Computed values

HSE06 at r²SCAN's lattice predicts that a Ti_Al-H_i pair in wurtzite AlN (#186) (Cs geometry, charge q = 0) has a bond length r(H–Ti) in the defect centre of 1.713 Å.